Computed values

With G0W0@ωB97X-D3(BJ)//ωB97X-D3(BJ), we obtain for gaseous BF3(py) (name: trifluoro(pyridine)boron) (remark: not checked against measurements) a binding energy of occupied level 17 (counted from the highest, with levels of like energy grouped) of 22.0 eV, a binding energy of occupied level 18 (counted from the highest, with levels of like energy grouped) of 25.6 eV, a binding energy of occupied level 19 (counted from the highest, with levels of like energy grouped) of 26.6 eV, a binding energy of occupied level 20 (counted from the highest, with levels of like energy grouped) of 30.9 eV, a binding energy of occupied level 21 (counted from the highest, with levels of like energy grouped) of 35.7 eV and a binding energy of occupied level 22 (counted from the highest, with levels of like energy grouped) of 36.8 eV.